DFT results

Q: What does HSE06 give for MgZnRb2F6 in Fm-3m, #225?
A: The mean electron effective mass is 0.50 m_e.

Q: What does rev-vdW-DF2 give for Au2HgSiS2Se2 in C2?
A: The mean electron effective mass is 0.43 m_e.